Simulation summary

We ran HSE12s on cubic Rh₇Ag (space group Fm-3m) and found that its B0 is 258 GPa.

When tetragonal Sr₅Bi₂OTe (space group P4/mmm) is calculated with SevenNet-0 (machine-learned potential), the B0 is 35 GPa.

When rhombohedral CdMn₃Se₂Te₂ (space group R3m) is calculated with MACE-MPA-0 (machine-learned potential) (remark: not the ground state), the B0 is 40 GPa.

We ran MACE-MPA-0 (machine-learned potential) on hexagonal Zr₃Pt₃Ge₂Si (space group P-62m) and found that its B0 is 163 GPa.

We ran SevenNet-0 (machine-learned potential) on tetragonal CuSbAs₂ (space group I-42d) and found that its B0 is 52 GPa.

When ZrRuCoAl (space group F-43m) is calculated with MACE-MPA-0 (machine-learned potential), the B0 is 182 GPa.

We ran PBEsol on Hg3PbTe4 (space group P-43m) and found that its B0 is 37 GPa.

We ran MACE-MPA-0 (machine-learned potential) on rhombohedral V₂Mn₃CoPb₂ (space group R3m) and found that its B0 is 96 GPa.

When trigonal Sc₃Sb₂Te (space group P-3m1) is calculated with HSE06, the B0 is 70 GPa.

We ran SG4 on CsY2TlS4 (space group P-6m2) and found that its B0 is 47 GPa.

We ran rigid-ion Morse (force field) on beta-Al2TiO5 (space group Cmcm) (remark: doubtful: it relaxed to a cell whose proportions differ from the given one's by over 8%) and found that its B0 is 185 GPa.

When trigonal CsMgIrCl₆ (space group P312) is calculated with PBEsol, the B0 is 20 GPa.

We ran MACE-MPA-0 (machine-learned potential) on tetragonal Ti₅WCo₄ (space group P4/mmm) (at p = 4 GPa) and found that its B0 is 191 GPa.

When tetragonal Sc₅Zn₄Al (space group P4/mmm) is calculated with PET-MAD-S 1.6 (machine-learned potential), the B0 is 72 GPa.

When cubic RuH₃ (space group Pm-3m) (cell parameters taken from FeH₃) is calculated with r2SCAN, the B0 is 576 GPa.

When cubic Ti₂Pt₆B (space group Fm-3m) is calculated with MACE-MPA-0 (machine-learned potential), the B0 is 209 GPa.